As on Si's site next to O on C's site in 4H-SiC (P63mc) (4H polytype, charge +1, Cs symmetry) was studied in r2SCAN, where its mean distance from O to 3 Si neighbours (for the defect's O) equals 1.813 Å and its net spin moment equals 0 μB.